{"formula": "cubic CuRh₂O₄", "case": "(001) plane strained biaxially by +1%, remaining dimensions unchanged", "xc": "PBEsol", "mean distance to the nearest neighbour [Å]": 2.034, "shortest distance from Cu to its first shell of neighbours [Å]": 2.030, "longest distance from Cu to its first shell of neighbours [Å]": 2.030}
{"formula": "GeS₂", "case": "sheet, ε_yy = +3%, other strain components zero, y in-plane and ⊥ shortest lattice vector", "xc": "PBEsol", "mean distance to the nearest neighbour [Å]": 2.250, "height between the outermost atoms [Å]": 2.823, "shortest distance from S to its first shell of neighbours [Å]": 2.242, "longest distance from S to its first shell of neighbours [Å]": 2.265}